Simulation summary

Si solute at the (10-11)[1-210] STGB in hcp Ru, substitutional solute on the Ru site, 2.53 atoms nm⁻² by r2SCAN + Landauer transport (remark: this method missed its lab check on pure metals' clean boundaries; may not be converged) → ΔRA relative to the clean boundary 0.254 fΩ m², specific resistance (resistance × area) 0.538 fΩ m², R̄ 46.6 %, area-normalized Landauer conductance 0.8662 ×10¹⁵ S/m²
amorphous InGaZnO4, O atom (bonded to 3 Ga; 3.28 Å from the defect) at interstitial H (charge -1; as a hydroxyl; nearest metals In at 2.6 Å, Zn at 2.6 Å, Ga at 2.7 Å, Ga at 2.8 Å and In at 3.0 Å) by HSE06 on r2SCAN geometries (remark: such values missed their lab check; a learned potential made the glass; metals trap two of the electrons, and in HSE06 such forms are almost never as stable as charge +1; includes a lasting rearrangement of the glass) → ¹⁷O NMR quadrupolar coupling parameter C_Q 4.42 MHz